Simulation summary

In the lab, unstrained AlSb (phase not stated) shows a band gap of 1.65 eV (77 K, indirect).
Task: estimate the HSE06@PBE result for wurtzite aluminum antimonide (+0.75% biaxial strain in the (0001) plane).
Answer: calculated band gap 1.53 eV

Q: What does SevenNet-0 (machine-learned potential) give for Ir5Ni3Ge4 in Pmm2 (at 2 GPa) (remark: doubtful: it relaxed to a cell whose proportions differ from the given one's by over 8%)?
A: The volume is 13.8 Å³/atom.